Simulation summary

We ran r2SCAN+rVV10 on the etch step (*O)SiF3 + H2O(g) → *OH + SiF3(OH)(g) (H2O breaking the last Si-O back bond; once the site has reacted with 1 HF) on α-quartz SiO2(0001) with 9.7 × 10¹⁴ F atoms/cm² (1.44 nm² surface cell) and found that its product O-H bond length (new bond) is 0.97 angstrom.